Simulation summary

Formula & Space group & Case & Functional & Remark & Result \\
\hline
bixbyite In$_{2}$O$_{3}$ & - & In vacancy ($\mathrm{V_{In}}$), on the In site with 6 O neighbours at a mean 2.19 Å, net spin 0 μB at charge -1 and 1 μB at charge -2, in a metastable form at charge -1 & HSE06 & one charge is never the lowest (negative U); a lower electronic state was found; other motions may carry the capture; the carrier changes its orbital on the way; such barriers missed their lab check, and real ones can be far lower & Marcus barrier for conduction-band electron capture by the -1 charge state 1.86 eV \\
TaN & P$\bar{6}$m2 & interstitial W ($\mathrm{W_{i}}$) diffusion & r²SCAN & - & net atomic charge of W from Bader analysis, lowest-energy state -0.20 e; magnetic moment of the tungsten atom in the minimum-energy configuration 0.0 Bohr magnetons; relaxation volume Ω$_{rel}$ of the lowest-energy state 27.3 Å^3; d$_{min}$(W-N) in the lowest-energy configuration 2.06 Å; d$_{min}$(W-Ta) in the lowest-energy configuration 2.35 Å \\
a 6-atom In cluster on W(110) & - & unreacted with the surface & PBEsol & the same calculation in r2SCAN+rVV10 missed its lab check; a larger cell may hold a lower, longer shape & energy of the heaped or upright form less the flat-lying form 1.08 eV \\
Ti & P6$_{3}$/mmc & one oxygen atom captured by a single vacancy, vacancies in equilibrium, under 1 bar each of H2O and H2, if no compound forms & RPBE on rescaled r2SCAN geometries & not checked against measurements; a site further from the vacancy may bind it more; beyond the dilute limit, so only a formal value & log₁₀ solubility of O (O/host atomic ratio) at 100 °C 10.5; log₁₀ solubility of O (O/host atomic ratio) at 400 °C 5.2; log₁₀ solubility of O (O/host atomic ratio) at 800 °C 2.9 \\
one Sn-for-Si substitution 1.9 Å deep in TaSi$_{2}$(10$\bar{1}$2) with Si termination & - & - & rev-vdW-DF2 & this method missed its lab check on pure metals & substitutional defect formation energy with chemical potentials from solid α-Sn and solid Si 1.74 eV; segregation energy relative to the equivalent site 4.2 Å below the surface (negative if this site is favored) 0.09 eV \\
clean (111) facet of Cu & - & reaction Hf(NMe2)4 → Hf(NMe2)3* + NMe2* (Hf(NMe2)4 = tetrakis(dimethylamido)hafnium) at a full inhibitor layer of iodoethane (bound by EtI → C2H5* + I*; 2.7 per nm²), 1.48 nm² cell & rev-vdW-DF2//r2SCAN+rVV10 & not checked against measurements; the inhibitors move aside, over an unknown barrier & ΔE, separated reactants → adsorbed products 0.29 eV \\
CdSe & P6$_{3}$mc & γ-line for a rigid shift of 1/3[2$\bar{1}$$\bar{1}$0] on the (0001) plane, in the shuffle set & r²SCAN & - & magnitude of the slip displacement vector 4.340 Å \\
Si & - & Sc at a substitutional site ($\mathrm{Sc_{Si}}$), net spin 0 μB at charge +1 and 1 μB at charge 0, in a metastable form at charge 0 & r²SCAN & it has rearranged away from the named sites; such values missed their lab check & E$_{rel}$ (q = +1, from the q = 0 geometry) 0.10 eV; S (q = +1, from the q = 0 geometry) 5.3; effective phonon energy ħΩ in charge state +1, along the +1/0 configuration coordinate 20 meV; E$_{rel}$ (q = 0, from the q = +1 geometry) 0.07 eV; S (q = 0, from the q = +1 geometry) 4.3; effective phonon energy ħΩ in charge state 0, along the +1/0 configuration coordinate 16 meV \\
monolayer SnSe$_{2}$ supported by a polar CuInP$_{2}$Se$_{6}$ monolayer & - & √3×√3 on 1×1 cells, rotated by 30°, the polar layer strained to fit, the polar layer's dipole towards SnSe2, which lies on its side with the Cu & rev-vdW-DF2 with spin-orbit coupling & not checked against measurements & valence band offset (SnSe$_{2}$ VBM minus polar-layer VBM) -0.177 eV; SnSe$_{2}$ VB edge position relative to E$_{vac}$ below the polar layer -6.209 eV; conduction band discontinuity, E$_{c}$(SnSe$_{2}$) − E$_{c}$(polar layer) -0.062 eV; conduction-band minimum (CBM) energy of SnSe$_{2}$, with the vacuum level below the polar layer set to zero -5.475 eV \\
polar orthorhombic (Pca21) ZrO2 with Ce on 6.25% of the cation sites & - & clamped to the polar phase's (111) plane at +3% biaxial strain, in its own lowest orientation, one quasi-random Zr30Ce2O64 cell & PBEsol & not checked against measurements & energy relative to the polar o-phase (Pca2_1) film 0.0 meV per formula unit \\
AlN & - & Ga–vacancy defect pair ($\mathrm{Ga_{Al}}$–$\mathrm{V_{N}}$), charge +1 & r²SCAN & the vacancy's electrons may be shared out unevenly & average Bader charge of 2 Al atoms 2.4 Å from the defect center 2.15 e; average Bader charge of 3 N atoms 2.4 Å from the defect center -2.19 e; QTAIM charge of a single Al atom 2.5 Å away from the defect centre 2.23 e; QTAIM charge of a single N atom 2.9 Å away from the defect centre -2.41 e; QTAIM charge of a single Al atom 2.9 Å away from the defect centre 2.41 e; average Bader charge of 2 N atoms 3.2 Å from the defect center -2.41 e \\
a rearranged form of amorphous Si3N4 with NH2 and NH, after replacing 3.4 NH2 per nm² by F & - & 1.16 nm² cell & RPBE//r2SCAN+rVV10 & one patch of a glass that a learned potential made & shift of the vacuum level from the unmodified surface, relative to the potential deep in the slab 1.30 eV \\